Simulation summary

DD-RSH-CAM gives Se-site Si (Si_Se) in As2Se3 [C2/m] (on the 4i site with 3 As neighbours at a mean 2.64 Å) (remark: a further charge may be stable; this method missed its lab check) a highest thermodynamically stable charge state of 0.00 e and a lowest value of q among the stable charge states of -2 e.

LDA on r²SCAN+rVV10 geometries gives a t-Hf0.5Zr0.5O2 (110) slab in vacuum (P42/nmc, 8 cation layers) (indexed on a 3.6 × 3.6 × 5.2 Å cell, Hf and Zr in alternate planes, with 2 H2O taken up on each face per 26 Å² cell) (remark: not checked against measurements; it may have no barrier to the lower form; sensitive to the arrangement of H; only metastable) an abs(E_vac(top face) − E_vac(bottom face)) of 0.00 eV.